crystal; space group; case; functional; result
Sr2MnSbO6; I4/m; -; r²SCAN+U; "max. atomic moment 3.34 μB; magnetisation μ0M 0.37 T; min(E_non-FM) − EFM 8 meV per magnetic atom"
MgBi2S4; #227; -; r²SCAN+rVV10; formation energy from the elements -0.75 eV per atom
CoMgAs2O7; #14; -; r²SCAN+U; average volume per atom 12.2 Å³/atom
Ag24NiP23S24; Cm; -; r²SCAN; "max. atomic moment 0.45 μB; magnetisation μ0M 0.00 T; min(E_non-FM) − EFM -2 meV per magnetic atom"
Cu7Au6; R-3m; (0001) surface; RPBE; "H adsorption energy (RPBE) -0.04 eV; S adsorption energy (RPBE) -0.33 eV; ΔE_H* − ΔE_S* (RPBE) 0.29 eV"
ZrNa2TeO6; #148; -; r²SCAN; formation energy from the elements -2.24 eV per atom
GaHg2AgS4; #121; F at an interstitial site; the study of a defect (r²SCAN, against HSE06's band edges); "defect formation energy for a midgap Fermi level, minimized over the allowed atomic chemical potentials 1.13 eV; formation energy of the interstitial with the Fermi level at midgap, referenced to the pure element -1.97 eV"
zincblende AlP; #216; -; r²SCAN; "rigidity modulus 52 GPa; Young's modulus E 130 GPa"
Fe4YGe2; #136; -; r²SCAN; "rigidity modulus 31 GPa; Young's modulus E 87 GPa"
Zr4ReO28P7; #1; -; r²SCAN; average volume per atom 15.0 Å³/atom
Ca2ZrO4; Pbam; -; HSE; "high-frequency dielectric constant 3.61; lowest zone-centre optical mode frequency 103 cm^-1; highest Γ-point phonon frequency including LO–TO splitting 665 cm^-1"
AgPdY2; #225; -; r²SCAN; average volume per atom 22.6 Å³/atom